Simulation summary

We ran rev-vdW-DF2 on the reaction HI* + O* → OH* + I* on Co/Si-terminated CoSi(100) and found that its stretched I-H bond length in the TS geometry (bond breaking) is 1.75 Å, its hydrogen-oxygen distance in the activated complex (bond being formed) is 1.75 Å, its absolute value of the transition-state imaginary frequency, frozen slab is 288 cm-1, its net adsorbate charge at the transition state from Bader analysis is -1.24 e and its zero-point energy correction to the forward activation energy is -0.03 eV.